Task: estimate the harmonic transition-state theory on optB88-vdW//rev-vdW-DF2 result for the reaction SiHCl3* → SiCl3* + H* on Si-terminated MnP-type RhSi(011) (axes b < a < c) (remark: the same calculation in rev-vdW-DF2 missed its lab check on barriers).
Answer: log10 of the forward rate constant in s⁻¹ at 200 °C 11.3, log10 of the forward rate constant in s⁻¹ at 300 °C 11.5, log10 of the forward rate constant in s⁻¹ at 400 °C 11.6, common logarithm of the rate constant of the back reaction in s⁻¹ per site, at 300 °C and unit coverages 3.9 and common logarithm of the reaction probability per molecule striking the surface from the gas at 300 °C -0.2

Q: What does harmonic transition-state theory on optB88-vdW//rev-vdW-DF2 give for the surface reaction CHCHCHCHCCHC(ads) + O(ads) → CCHCHCHCCHC(ads) + OH(ads) on Ru(10-11) (remark: the same calculation in rev-vdW-DF2 missed its lab check on barriers)?
A: The log10(kf/s⁻¹) at 200 °C, per site at unit coverages is 0.3, the log10(kf/s⁻¹) at 300 °C, per site at unit coverages is 2.5, the log10(kf/s⁻¹) at 400 °C, per site at unit coverages is 4.1 and the common logarithm of the rate constant of the back reaction in s⁻¹ per site, at 300 °C and unit coverages is 2.1.

Task: estimate the harmonic transition-state theory on optB88-vdW//rev-vdW-DF2 result for the reaction MoO(NH3)Cl* → MoO(NH2)Cl* + H* on Mo/N-terminated β-Mo2N(001) (remark: the same calculation in rev-vdW-DF2 missed its lab check on barriers).
Answer: log10 of the forward rate constant in s⁻¹ at 200 °C 1.9, log10 of the forward rate constant in s⁻¹ at 300 °C 3.7, log10 of the forward rate constant in s⁻¹ at 400 °C 5.0 and common logarithm of the rate constant of the back reaction in s⁻¹ per site, at 300 °C and unit coverages -0.8

Task: estimate the harmonic transition-state theory on optB88-vdW//rev-vdW-DF2 result for removal of the CH3C(CH2)(CH3)N ligand from adsorbed Mo(CH3C(CH2)(CH3)N) on Mo(110) to form Mo* + CH3C(CH2)(CH3)N* (remark: the same calculation in rev-vdW-DF2 missed its lab check on barriers; an earlier saddle may be higher).
Answer: log10 of the forward rate constant in s⁻¹ at 200 °C 10.0, log10 of the forward rate constant in s⁻¹ at 300 °C 10.4, log10 of the forward rate constant in s⁻¹ at 400 °C 10.8 and common logarithm of the rate constant of the back reaction in s⁻¹ per site, at 300 °C and unit coverages 8.5

Q: What does harmonic transition-state theory on rev-vdW-DF2 give for the dissociation of adsorbed CH3C(CH3)OH into adsorbed CH3C(CH2)OH and H on Rh(111) (remark: this method missed its lab check on barriers)?
A: The log10 of the forward rate constant in s⁻¹ at 200 °C is 8.6, the log10 of the forward rate constant in s⁻¹ at 300 °C is 9.3, the log10 of the forward rate constant in s⁻¹ at 400 °C is 9.9 and the common logarithm of the rate constant of the back reaction in s⁻¹ per site, at 300 °C and unit coverages is 6.4.

Q: What does harmonic transition-state theory on rev-vdW-DF2 give for the dissociation of adsorbed CH2CC into adsorbed CHCC and H on Ni(111) (remark: this method missed its lab check on barriers)?
A: The log10 of the forward rate constant in s⁻¹ at 200 °C is 4.3, the log10 of the forward rate constant in s⁻¹ at 300 °C is 5.8, the log10 of the forward rate constant in s⁻¹ at 400 °C is 6.9 and the common logarithm of the rate constant of the back reaction in s⁻¹ per site, at 300 °C and unit coverages is 6.6.

Q: What does harmonic transition-state theory on RPBE//rev-vdW-DF2 give for the reaction Ni(Me-amd)2* + H* → Ni(Me-amd)* + HMe-amd* on Al/Ni-terminated NiAl(110) (HMe-amd: N,N'-dimethylacetamidine, Me-amd: N,N'-dimethylacetamidinate) (remark: the saddle is only one stage's, and another may be higher; DFT didn't follow the whole path)?
A: The log10(kf/s⁻¹) at 200 °C, per site at unit coverages is -2.2, the log10(kf/s⁻¹) at 300 °C, per site at unit coverages is 0.4, the log10(kf/s⁻¹) at 400 °C, per site at unit coverages is 2.1 and the common logarithm of the rate constant of the back reaction in s⁻¹ per site, at 300 °C and unit coverages is 4.4.

Q: What does harmonic transition-state theory on optB88-vdW//rev-vdW-DF2 give for the surface reaction CH3N(CH3)CHO(ads) + O(ads) → CH3N(CH3)CO(ads) + OH(ads) on Cu(111) (remark: the same calculation in rev-vdW-DF2 missed its lab check on barriers)?
A: The log10(kf/s⁻¹) at 200 °C, per site at unit coverages is 5.7, the log10(kf/s⁻¹) at 300 °C, per site at unit coverages is 7.0, the log10(kf/s⁻¹) at 400 °C, per site at unit coverages is 7.8 and the common logarithm of the rate constant of the back reaction in s⁻¹ per site, at 300 °C and unit coverages is 5.6.

Task: estimate the harmonic transition-state theory on optB88-vdW//rev-vdW-DF2 result for the elementary step H2O* → OH* + H* at the Al/Ir-terminated (110) surface of IrAl (remark: the same calculation in rev-vdW-DF2 missed its lab check on barriers).
Answer: log10 of the forward rate constant in s⁻¹ at 200 °C 8.8, log10 of the forward rate constant in s⁻¹ at 300 °C 9.4, log10 of the forward rate constant in s⁻¹ at 400 °C 9.8, common logarithm of the rate constant of the back reaction in s⁻¹ per site, at 300 °C and unit coverages 3.4 and common logarithm of the reaction probability per molecule striking the surface from the gas at 300 °C -0.9

Task: estimate the harmonic transition-state theory on rev-vdW-DF2 result for the reaction CO2* → CO* + O* on Si-terminated NbSi2(10-12) (remark: this method missed its lab check on barriers; the surface itself rearranges).
Answer: log10 of the forward rate constant in s⁻¹ at 200 °C 11.3, log10 of the forward rate constant in s⁻¹ at 300 °C 11.5, log10 of the forward rate constant in s⁻¹ at 400 °C 11.7 and common logarithm of the rate constant of the back reaction in s⁻¹ per site, at 300 °C and unit coverages -2.6

Q: What does harmonic transition-state theory on r2SCAN+rVV10//rev-vdW-DF2 give for the dissociation of adsorbed BH2Br into adsorbed BH2 and Br on W(110) (remark: the same calculation in rev-vdW-DF2 missed its lab check on barriers)?
A: The log10 of the forward rate constant in s⁻¹ at 200 °C is 12.5, the log10 of the forward rate constant in s⁻¹ at 300 °C is 12.6, the log10 of the forward rate constant in s⁻¹ at 400 °C is 12.6, the common logarithm of the rate constant of the back reaction in s⁻¹ per site, at 300 °C and unit coverages is 2.1 and the common logarithm of the reaction probability per molecule striking the surface from the gas at 300 °C is 0.0.

Task: estimate the harmonic transition-state theory on RPBE//rev-vdW-DF2 result for the reaction NH2NH* → NH2N* + H* on Ir(111).
Answer: log10 of the forward rate constant in s⁻¹ at 200 °C 2.0, log10 of the forward rate constant in s⁻¹ at 300 °C 4.0, log10 of the forward rate constant in s⁻¹ at 400 °C 5.5 and common logarithm of the rate constant of the back reaction in s⁻¹ per site, at 300 °C and unit coverages 2.2

Q: What does harmonic transition-state theory on r2SCAN+rVV10//rev-vdW-DF2 give for surface decomposition of CH3NH2* to CH3NH* + H* on the Al termination of Al3Ta(110) (remark: the same calculation in rev-vdW-DF2 missed its lab check on barriers)?
A: The log10 of the forward rate constant in s⁻¹ at 200 °C is 1.9, the log10 of the forward rate constant in s⁻¹ at 300 °C is 3.9, the log10 of the forward rate constant in s⁻¹ at 400 °C is 5.3 and the common logarithm of the reaction probability per molecule striking the surface from the gas at 300 °C is -2.8.

Task: estimate the harmonic transition-state theory on RPBE//rev-vdW-DF2 result for the reaction ring-C6* → chain-C6* on Al-terminated γ-TiAl(110) (chain-C6: a chain of bare carbon atoms, ring-C6: a ring of bare carbon atoms) (remark: the surface itself rearranges).
Answer: log10 of the forward rate constant in s⁻¹ at 200 °C 8.6, log10 of the forward rate constant in s⁻¹ at 300 °C 9.5, log10 of the forward rate constant in s⁻¹ at 400 °C 10.1 and 300 °C reverse rate constant, log10(k/s⁻¹) -6.9

Q: What does harmonic transition-state theory on optB88-vdW//rev-vdW-DF2 give for the reaction AlH3Cl* → AlH2Cl* + H* on Al/Co-terminated CoAl(110) (remark: the same calculation in rev-vdW-DF2 missed its lab check on barriers; the barrier may be too low, as DFT didn't follow the whole path)?
A: The log10 of the forward rate constant in s⁻¹ at 200 °C is 13.0, the log10 of the forward rate constant in s⁻¹ at 300 °C is 13.0, the log10 of the forward rate constant in s⁻¹ at 400 °C is 13.0 and the common logarithm of the rate constant of the back reaction in s⁻¹ per site, at 300 °C and unit coverages is 5.6.

Q: What does harmonic transition-state theory on rev-vdW-DF2 give for the surface reaction Ti(CH3)(ads) + H(ads) → Ti(ads) + CH4(ads) on TiN(100), N/Ti-terminated (remark: this method missed its lab check on barriers; the saddle is only one stage's, and another may be higher; a lower minimum lies just before the saddle; DFT didn't follow the whole path)?
A: The log10(kf/s⁻¹) at 200 °C, per site at unit coverages is 11.0, the log10(kf/s⁻¹) at 300 °C, per site at unit coverages is 11.4 and the log10(kf/s⁻¹) at 400 °C, per site at unit coverages is 11.8.